Simulation summary

Q: What does PBE0-D3(BJ) give for the gas-phase reaction ZnH(OiPr) → ZnH2 + Me2CO (remark: not checked against measurements)?
A: The one-step enthalpy of the transition state relative to the reactants at 298 K is 126.1 kJ/mol and the STS − S_reactants at 298 K and 1 bar, single step is -5 J/(mol K).